* the reaction Ir(cod)(Cp)* + O* → Ir(cyclo[CCH2CH2CHCHCH2CH2CH])(Cp)* + OH* on Ir(100), cod: 1,5-cyclooctadiene: harmonic transition-state theory on RPBE//rev-vdW-DF2 (remark: a lower path, on which other bonds change too, may exist; a much lower path may exist) log10 of the forward rate constant in s⁻¹ at 200 °C, per site at unit coverages -7.1, log10 of the forward rate constant in s⁻¹ at 300 °C, per site at unit coverages -3.6, log10 of the forward rate constant in s⁻¹ at 400 °C, per site at unit coverages -1.2